Simulation summary

At the ωB97X-D3(BJ) level, gaseous HfCl(OMe)3 (name: chlorotrimethoxohafnium) shows a R_Hf–Cl of 2.384 Å, a r(Hf-O) (center to ligand) of 1.914 Å, a Cl–Hf–O angle of 109 degrees and a bond angle ∠(O–Hf–O) of 110 degrees. According to ωB97X-D3(BJ), the transition state of the gas-phase reaction HfCp2Cl2 + cyclo[CH2SiH2CH2SiH2] → Hf(CH2SiH2CH2SiH2Cl)Cp2Cl (singlet path; second reactant: a molecular model of a carbosilane ring of two Si; surface modeled: a low-k organosilicate) (remark: another of the model's groups binds in the highest saddle, which may lie too low) has a d(Hf–Cl) of the breaking bond of 2.79 Å, a Mayer bond order (MBO) of the Hf–Cl bond being broken of 0.46, a d(Si–C) of the breaking bond of 2.26 Å, a Mayer bond order (MBO) of the Si–C bond being broken of 0.52, a r_Hf–C (forming bond) of 2.44 Å and a Mayer bond order of the forming Hf-C bond of 0.62. At the ωB97X-D3(BJ) level, the transition state for HfCl4 + SiH3OH → Hf(OSiH3)Cl3 + HCl in the gas phase (singlet path; second reactant: a molecular model of a lone silanol, in its smallest model; surface modeled: silica) shows a d(Hf–Cl) of the breaking bond of 2.71 Å, a Mayer bond order (MBO) of the Hf–Cl bond being broken of 0.45, a d(H–O) of the breaking bond of 1.37 Å, a Mayer bond order (MBO) of the H–O bond being broken of 0.23, a r_Hf–O (forming bond) of 2.03 Å and a Mayer bond order of the forming Hf-O bond of 0.77. At the ωB97X-D3(BJ) level, the gas-phase reaction HfCp2Cl2 + SiH3OSiOSiH3 → Hf(SiCl(OSiH3)2)Cp2Cl (second reactant: a molecular model of a twofold Si, which is a silylene; surface modeled: silica) shows a bond length r(Hf–Cl) (reactant 1, reacting bond) of 2.41 Å, a Hf–Cl Mayer bond order in the first reactant (reacting bond) of 1.03 and a Hf partial charge in the first reactant (Hirshfeld scheme) of 0.51 e. According to ωB97X-D3(BJ), the gas-phase reaction HfCpCl3 + Si(OH)(OSiH3)3 → HfCp(OH)Cl2 + SiCl(OSiH3)3 (second reactant: a molecular model of a lone silanol; surface modeled: silica) has a bond length r(Hf–Cl) (reactant 1, reacting bond) of 2.35 Å, a Hf–Cl Mayer bond order in the first reactant (reacting bond) of 1.10, a Hf partial charge in the first reactant (Hirshfeld scheme) of 0.56 e, a bond distance d(Si–O) (reactant 2, reacting bond) of 1.63 Å, a Mayer bond order of the reacting Si-O bond in the second reactant of 1.34 and a second reactant's Hirshfeld charge on the reaction-site silicon atom of 0.61 e. According to ωB97X-D3(BJ), the gas-phase reaction HfCl4 + Si(NH2)4 → Hf(NHSi(NH2)3)Cl3 + HCl (second reactant: a molecular model of an amino group; surface modeled: silicon nitride) has a bond length r(Hf–Cl) (reactant 1, reacting bond) of 2.31 Å, a Hf–Cl Mayer bond order in the first reactant (reacting bond) of 1.17, a Hf partial charge in the first reactant (Hirshfeld scheme) of 0.66 e, a bond distance d(H–N) (reactant 2, reacting bond) of 1.01 Å and a Mayer bond order of the reacting H-N bond in the second reactant of 0.95. According to ωB97X-D3(BJ), the gas-phase reaction HfCpCl3 + cyclo[NHSiH2NHSiH2] → Hf(NHSiH2NHSiH2Cl)CpCl2 (second reactant: a molecular model of a silazane ring of two Si; surface modeled: silicon nitride) has a bond length r(Hf–Cl) (reactant 1, reacting bond) of 2.35 Å, a Hf–Cl Mayer bond order in the first reactant (reacting bond) of 1.10 and a Hf partial charge in the first reactant (Hirshfeld scheme) of 0.56 e. According to ωB97X-D3(BJ), the transition state of the gas-phase reaction HfCl4 + SiH3OSiOSiH3 → Hf(SiCl(OSiH3)2)Cl3 (singlet path, step 2 of 2; second reactant: a molecular model of a twofold Si, which is a silylene; surface modeled: silica) has a Hf-Cl internuclear distance for the bond broken in going from reactants to products of 3.47 Å, a Mayer bond order for the hafnium–chlorine bond that undergoes cleavage in the reaction of 0.11, a Hf–Si distance (bond formed in the reaction) of 2.67 Å, a MBO of the Hf–Si bond that forms in the reaction of 0.90, a Si–Cl distance (bond formed in the reaction) of 2.10 Å and a MBO of the Si–Cl bond that forms in the reaction of 1.05. At the ωB97X-D3(BJ) level, the reactant complex of the gas-phase reaction HfCpCl3 + Si(OH)(OSiH3)3 → Hf(OSi(OSiH3)3)CpCl2 + HCl (singlet; second reactant: a molecular model of a lone silanol; surface modeled: silica) shows a Hf-Cl internuclear distance for the bond broken in going from reactants to products of 2.44 Å, a Mayer bond order for the hafnium–chlorine bond that undergoes cleavage in the reaction of 0.90, a H-O internuclear distance for the bond broken in going from reactants to products of 0.97 Å, a Mayer bond order for the hydrogen–oxygen bond that undergoes cleavage in the reaction of 0.86, a Hf–O distance (bond formed in the reaction) of 2.30 Å and a MBO of the Hf–O bond that forms in the reaction of 0.37. According to ωB97X-D3(BJ), gaseous HfCl2(OEt)⁻ (singlet, anion of: dichloro(ethoxo)hafnium) has a r(Hf-Cl) (center to ligand) of 2.407 Å, a R_Hf–O of 1.919 Å, a bond angle ∠(Cl–Hf–Cl) of 128 degrees, a smallest Cl–Hf–O bond angle of 115 degrees and a widest Cl–Hf–O angle of 117 degrees. According to ωB97X-D3(BJ), the gas-phase reaction HfCpCl3 + Si(OOH)(OSiH3)3 → Hf(OOSi(OSiH3)3)CpCl2 + HCl (second reactant: a molecular model of a hydroperoxide; surface modeled: silica) has a bond length r(Hf–Cl) (reactant 1, reacting bond) of 2.35 Å, a Hf–Cl Mayer bond order in the first reactant (reacting bond) of 1.10, a Hf partial charge in the first reactant (Hirshfeld scheme) of 0.56 e, a bond distance d(H–O) (reactant 2, reacting bond) of 0.97 Å and a Mayer bond order of the reacting H-O bond in the second reactant of 0.96. According to ωB97X-D3(BJ), gaseous HfCl3(NHMe)⁺ (doublet, cation of: trichloro(methylamido)hafnium) has a r(Hf-Cl) (center to ligand) of 2.285 Å, a R_Hf–N of 2.218 Å, a narrowest Cl–Hf–Cl angle of 115 degrees, a maximum Cl–Hf–Cl valence angle of 116 degrees, a smallest Cl–Hf–N bond angle of 101 degrees and a widest Cl–Hf–N angle of 104 degrees.